| Formula | Space group | Method | Total DOS at the Fermi energy calculated with SOC [per eV per atom] |
|---|---|---|---|
| Ta2Sr3O2N4 | I4/mmm, No. 139 | DFT (r2SCAN) | 0.11 |
| Ga4AuPdSr2 | Amm2, No. 38 | DFT (r2SCAN) | 0.39 |
| Sn5Y | Cmmm, No. 65 | DFT (r2SCAN) | 0.54 |
| HgK3O | P2_1/m, No. 11 | r2SCAN+rVV10 | 0.14 |
| ZnAu2CuSc4 | R-3m, No. 166 | DFT (r2SCAN) | 0.59 |
| TaCoGa2 | P4/mmm | DFT (r2SCAN) | 0.35 |
| U2Ac5S12 | C2/m, No. 12 | r2SCAN+rVV10 | 0.10 |
| Sn2Cu4MgSc | P4/mmm, No. 123 | DFT (r2SCAN) | 0.25 |